## Ag1 Cu1 Hf4 (No. 123)
DFT (r2SCAN) results
DOS within ~0.2 eV of E$_F$: 0.463 states/eV per atom

## WPt3 (P4/mmm)
BEEF-vdW results
DOS within ~0.2 eV of E$_F$: 0.738 states/eV per atom
Fermi-surface average of v$_F$: 5.412 10⁵ m/s

## Al1 As5 Ga2 Tl2 (No. 160)
mTASK results
DOS within ~0.2 eV of E$_F$: 0.019 states/eV per atom

## Fe2 Mn1 N1 Zn1 (No. 123), +1% biaxial strain in the (110) plane
rMS-RPBEl results
DOS within ~0.2 eV of E$_F$: 0.512 states/eV per atom
near-E$_F$ spin polarization: -46.04 %
largest single-site spin moment (m$_{max}$): 3.360 μB

## quaternary Heusler MnCoNiSn (No. 216), +1% biaxial strain in the (001) plane
AM05 results
DOS within ~0.2 eV of E$_F$: 0.849 states/eV per atom
Fermi-surface average of v$_F$: 3.324 10⁵ m/s
near-E$_F$ spin polarization: -42.91 %
largest single-site spin moment (m$_{max}$): 3.320 μB
total energy per atom referenced to zero strain: 0.119 meV/atom
average in-plane normal stress (+ tensile, − compressive): 0.409 GPa

## BaO2 (Fm-3m)
DFT-LDA results
remark: doubtful: a missing or small moment may come from starting with too little spin, or none
DOS within ~0.2 eV of E$_F$: 2.633 states/eV per atom
Fermi-surface average of v$_F$: 1.384 10⁵ m/s
E − E(I4/mmm): 942.1 meV/atom

## BaAgF6 (R-3m)
DFT (PBEsol) results
DOS within ~0.2 eV of E$_F$: 0.652 states/eV per atom

## Eu1 Ge2 Ir1 (No. 166)
DFT (r2SCAN) results
DOS within ~0.2 eV of E$_F$: 0.873 states/eV per atom
Fermi-surface average of v$_F$: 2.780 10⁵ m/s
near-E$_F$ spin polarization: 50.96 %
largest single-site spin moment (m$_{max}$): 6.405 μB

## MnP-type nickel monosilicide (No. 62), +1.5% biaxial strain in the (001) plane
optB86b-vdW results
DOS within ~0.2 eV of E$_F$: 0.261 states/eV per atom
total energy per atom referenced to zero strain: 4.492 meV/atom
average in-plane normal stress (+ tensile, − compressive): 4.005 GPa

## Al1 Si1 W6 (No. 200)
hybrid DFT (HSE06) results
DOS within ~0.2 eV of E$_F$: 0.356 states/eV per atom

## As1 Ga1 Hf4 N2 (No. 187)
r2SCAN+SOC results
DOS within ~0.2 eV of E$_F$: 0.304 states/eV per atom

## Cu1 Mo2 Ti3 (No. 123)
optPBE-vdW results
DOS within ~0.2 eV of E$_F$: 1.147 states/eV per atom

## Ag (elemental silver), +0.8% uniaxial strain along [111]
AM05 results
DOS within ~0.2 eV of E$_F$: 0.262 states/eV per atom
Fermi-surface average of v$_F$: 14.20 10⁵ m/s
polarization-averaged intraband plasma energy: 9.183 eV
ω$_p$ (basal plane): 9.193 eV
Drude plasma energy ħω_p along the c axis: 9.162 eV
product of resistivity and electron mean free path, averaged over directions: 8.412 10⁻¹⁶ Ω m²
experiment: unstrained Ag (Fm-3m): plasma energy = 9.12 eV (Drude model), plasma energy = 9 eV (approximate, Drude plasma energy), plasma energy = 9.2 eV (Drude plasma energy)

## P2 Sc1 Ti1 (No. 123)
rev-vdW-DF2 results
DOS within ~0.2 eV of E$_F$: 0.492 states/eV per atom
Fermi-surface average of v$_F$: 4.831 10⁵ m/s

## TaNbRuCu (P2/m)
BEEF-vdW results
DOS within ~0.2 eV of E$_F$: 0.815 states/eV per atom
Fermi-surface average of v$_F$: 4.405 10⁵ m/s

## Hf1 Mo2 N4 Ti1 (No. 10)
DFT (r2SCAN) results
DOS within ~0.2 eV of E$_F$: 0.327 states/eV per atom